compound  system  method  smallest N bond length, most stable domain-wall configuration [Å]  N Bader charge at the energetically favored wall site [e]  shortest nitrogen bond in the energetically preferred domain [Å]  Bader charge of N in its preferred domain [e]
N dopant on the O sublattice at the (21$\bar{3}$0)-plane 180° domain wall in wurtzite ZnO  array of kinks spaced 2.5 cells apart on an IDB*, wall moves as the kinks move, defect of charge -1, wall area 89 Å²/defect  r2SCAN+rVV10  1.89  -1.52  1.90  -1.52